At the DFT-PBEsol level, Ru-site Ni (Ni_Ru) in TaRuCo2 in No. 123 (site fraction 1/8) shows an energy of substitution of -0.3 eV.

At the vdW-DF level, Al-site Ti (Ti_Al) (site 1 of 2) in B3Al2P5 in No. 8 (site fraction 1/6) (remark: doubtful: it includes the strain energy of another functional's geometry) shows an energy of substitution of 1.0 eV.

At the PET-MAD-S 1.6 (machine-learned potential) level, Ge-site Bi (Bi_Ge) (next to 5 Ge and 5 W) in WGeSi in No. 38 (site fraction 1/8) shows an energy of substitution of 3.0 eV.

At the PBE+D3(BJ) level, Se-site I (I_Se) (next to 2 Mo and 1 W) in ordered W0.5Mo0.5Se2 in No. 51 (site fraction 1/16) shows an energy of substitution of 1.5 eV.